DFT results

crystal  symmetry  case  theory  remark  Eb of interstitial Ar to the vacancy (no ZPE, Eb > 0 for attraction) [eV]  zero-point-corrected vacancy binding energy E_bind of interstitial Ar (ZPE from r2SCAN, positive when binding is favorable) [eV]
TiSi2  Fddd  Ar trapped at a vacancy of Ti, Ar next to 4 Ti and 10 Si, one Si atom moved from its own site to a site of Ti  PBEsol on rescaled r2SCAN geometries  not checked against measurements; the small cell strains the interstitial, raising its energy  3.34  3.34